Computed values

* orthorhombic Ge4 Hf1 Ni4 Zr2 (space group Immm), ε_[100] = +0.5%, uniaxial: r2SCAN meta-GGA density of states within about 0.4 eV of the Fermi level 0.404 states/eV per atom, energy relative to the unstrained cell 0.270 meV/atom, uniaxial stress, positive in tension 1.137 GPa